We ran TASK on an As dangling bond (backed by two Ga) with S in place of the As near the interface of Al2O3 on As-terminated GaAs(001) (0.7 Å deep in GaAs, interface 1, top As-terminated GaAs(001)/Al2O3 interface) (remark: one site in one model; one charge is only metastable; the carrier is trapped on other atoms nearby; the same calculation in HSE06 missed its lab check) and found that its Et − Ev (+2/+1), GaAs is -0.77 eV and its Et − Ev (+1/0), GaAs is -0.33 eV.